First-principles data

crystal & case & functional & remark & change in transition-state energy from the clean surface, with both energies relative to the gas [eV] \\
\hline
H-H bond scission in adsorbed H2 to give 2 H* on Rh(211) precovered by 15.0 H nm⁻² & 1.07 nm² cell & rev-vdW-DF2 & this method missed its lab check on clean surfaces' barriers; getting through the layer probably has a higher barrier; it binds differently on the clean surface; the top lies below the separated reactants or products & 0.47 \\
SiH3I* → SiH3* + I* on Si-terminated C54-TiSi2(111) (15.4 preadsorbed Si/nm²) & 1.36 nm² cell & RPBE//rev-vdW-DF2 & the surface itself rearranges; the layer is metastable; the clean surface's value is doubtful & 0.05 \\
reaction MoH2Cp2* → MoH2(cyclo[CCHCHCHCH])(Cp)* + H* on Mo(110) precovered with 4.6 NH per nm² & 1.75 nm² cell & rev-vdW-DF2 & this method missed its lab check on clean surfaces' barriers; the clean surface's value is doubtful & 0.93 \\
reaction Ru(PhEt)(chd)* → Ru(PhEt)* + chd* on Ru(0001) precovered with 7.5 NH per nm² & 1.59 nm² cell, PhEt: ethylbenzene, chd: 1,3-cyclohexadiene & RPBE//rev-vdW-DF2 & the clean surface's value is doubtful; DFT didn't follow the whole path; it binds differently on the clean surface & 1.45 \\